With r2SCAN meta-GGA, we obtain for dangling bond on a silicon atom with two Si and one O nearest neighbors, in the vicinity of the HfSiO$_4$/Si(001) interface (0.6 Å into the Si from interface 2, the lower (001) face of Si against HfSiO4, total charge 0, reaction: Si-H → H in one of that atom's back bonds) (remark: one path at one site in one model; only H's modes are counted, with one too many at the saddle; the same calculation in HSE06 missed its lab check) a zero-point correction to the forward barrier (with hydrogen) of -0.049 eV, a zero-point correction to the forward barrier (with deuterium) of -0.035 eV, a zero-point correction to the reverse barrier (with hydrogen) of -0.028 eV, a zero-point correction to the reverse barrier (with deuterium) of -0.020 eV, a zero-point correction to the reaction energy (with hydrogen) of -0.021 eV and a zero-point correction to the reaction energy (with deuterium) of -0.015 eV.